First-principles data

r2SCAN+rVV10 run on otherwise clean Si(001)-(2×1) surface, reaction SiCl2* → SiCl* + Cl* (decomposition of an adsorbed fragment; the group's Cl moves to a surface Si atom that is bonded to its site) bridging neighbouring atoms of two dimers in one row (Si and Si), lateral cell area of 2.36 nm² (remark: a state with two lone dangling bonds may have a lower, spin-polarized form) finished: d_Cl-Si (new bond, final state) = 2.08 Å